Computed values

La2MgCN (Cmme), superlattice period 2 + 2
functional: r2SCAN meta-GGA
mean distance from C to its 6 nearest neighbours: 2.610 Å

Sc6BC (P2/c), 2 + 2 superlattice
functional: DFT (PBEsol)
mean distance from C to its 6 nearest neighbours: 2.246 Å
mean distance from B to its 6 nearest neighbours: 2.370 Å